{"compound": "zincblende BP", "method": "HSE06 with spin-orbit coupling", "difference between the direct and fundamental band gaps (HSE06+SOC) [eV]": 2.36, "decrease in the HSE06 bandgap on including SOC [eV]": 0.02}
{"compound": "IrBa₄O₆", "space_group": "#167", "method": "a learned potential, on slabs that it relaxed and DFT didn't", "area-weighted surface energy of the Wulff shape (MLIP-relaxed slabs, no DFT relaxation) [J/m2]": 0.94, "area fraction of the dominant facet family in the Wulff shape (MLIP-relaxed slabs, no DFT relaxation) [%]": 44, "flatness of the Wulff construction from slabs optimized with a machine-learned interatomic potential and not with DFT": 1, "equilibrium crystal shape (ECS) elongation from MLFF-relaxed slabs without DFT relaxation": 1.36, "Wulff particle sphericity Ψ (surface slabs relaxed by a machine-learning force field, not DFT)": 0.93}
{"compound": "Na₂Th₈C₅N₁₈", "space_group": "#166", "method": "r²SCAN", "volume per atom [A^3/atom]": 16.2}
{"compound": "GaInK₂S₄", "space_group": "#15", "method": "r²SCAN", "calculated density [g/cm3]": 3.04, "E_hull (compound itself excluded from the hull) [meV per atom]": 1, "cohesive energy per atom [eV/atom]": 3.55}
{"compound": "Y₃SiO₅N", "space_group": "#36", "method": "r²SCAN", "K_0 [GPa]": 149}
{"compound": "SnZn₂GeN₄", "space_group": "#31", "method": "r²SCAN", "net magnetization [μ_B/atom]": 0.00}
{"compound": "Zn₃HgSi₂₁P₃", "space_group": "#162", "method": "r²SCAN+rVV10", "net magnetization [μ_B/atom]": 0.00}
{"compound": "Th₃CeC₄", "space_group": "#123", "method": "r²SCAN+rVV10", "formation energy per atom [eV/atom]": -0.37}
{"compound": "LaRhO3", "space_group": "Pnma", "system": "N on O's site", "method": "the study of a defect (r²SCAN, against HSE06's band edges)", "defect formation energy E_f (E_F at midgap, most favorable chemical potentials) [eV]": 2.64}
{"compound": "Ta₂Ca₄O₉", "space_group": "#158", "method": "HSE", "computed E_g [eV]": 5.61}
{"compound": "BiKO₃", "space_group": "#148", "method": "HSE", "computed lowest direct bandgap [eV]": 2.88, "computed electronic band gap E_g with SOC included [eV]": 2.80, "calculated density [g/cm3]": 5.77, "E_hull (compound itself excluded from the hull) [meV per atom]": -41, "experiment": "BiKO3 (phase not stated): band gap 2.04 eV"}
{"compound": "In₈BeCd₁₅Cu₈S₃₂", "space_group": "#81", "method": "r²SCANh", "calculated density [g/cm3]": 4.73, "E_hull (compound itself excluded from the hull) [meV per atom]": 15}
{"compound": "OsC₂O₂I₂", "space_group": "#43", "method": "HSE", "computed lowest direct bandgap [eV]": 3.15, "computed electronic band gap E_g with SOC included [eV]": 2.74}
{"compound": "AlNi₆Fe", "space_group": "#123", "method": "r²SCAN", "K_0 [GPa]": 206}
{"compound": "Hf₃RbN₄", "space_group": "#166", "method": "r²SCAN", "formation energy per atom [eV/atom]": -1.62}
{"compound": "Mg₄NaCs₃Te₄Cl₄", "space_group": "#215", "method": "HSE", "computed E_g [eV]": 3.88}